Simulation summary

According to r²SCAN+rVV10, Rh substituting for Sc in rock-salt ScSe in Fm-3m (1 in 16) has a density of states within about 0.4 eV of the Fermi level of 0.568 states/eV per atom.
According to DFT-HSE06, Ti5GaSb2(1 0 1) in I4/mcm, No. 140 (11.5 Å thick film) has a density of states within about 0.2 eV of the Fermi level of 0.512 states/eV per atom.
At the DFT-PBEsol level, the point defect V_Cu^{×} in Co2NiCu in P3m1, No. 156 (simulation box of 36 atoms) (remark: doubtful) shows a net spin moment of the cell of 33.78 μB.
At the PET-OMat-S+D3(BJ) (machine-learned potential) level, Te substituting for S (site 1 of 6) in BiAs3S6 in P21/m (1 in 24) shows a substitution energy of 0.38 eV.
At the HSEsol level, Sn2SiGeO8 in C2 shows a theoretical band gap of 4.36 eV.
At the DFT-r2SCAN level, the point defect V_Ni^{×} in Pd2NiSe4 in Imma, No. 74 (simulation box of 28 atoms) shows a density of states within about 0.4 eV of the Fermi level of 0.548 states/eV per atom.
According to DFT-PBEsol, TiRu5Si4(1 0 1) in P4/mmm, No. 123 (5.8 Å thick film) has a density of states within about 0.2 eV of the Fermi level of 0.702 states/eV per atom.
At the DFT (LDA) level, Mo substituting for Ta (site 1 of 2) in Ta3Nb5N8 in P-6m2 (16.7% Mo) shows a density of states within about 0.4 eV of the Fermi level of 0.237 states/eV per atom.
According to DFT-PBEsol, L12 Fe3Ge(1 1 1) (4.2 Å thick film) has a density of states within about 0.2 eV of the Fermi level of 1.209 states/eV per atom and a largest spin moment on one atom of 2.275 μB.
According to DFT-r2SCAN, Y4ZnN3 in P63/mmc, No. 194 has a density of states within about 0.4 eV of the Fermi level of 0.394 states/eV per atom.
According to DFT (LDA), the point defect V_Au^{×} (site 1 of 3) in Sr2Au4AgSn3 in P-4m2, No. 115 (30 atoms per supercell, pure elements as reference) (remark: doubtful: it includes the strain energy of another functional's geometry) has a formation energy of 0.97 eV.
According to BEEF-vdW, the (110) surface of V3Ag2 in I4/mmm (6.4 Å film) has a density of states within about 0.2 eV of the Fermi level of 0.847 states/eV per atom.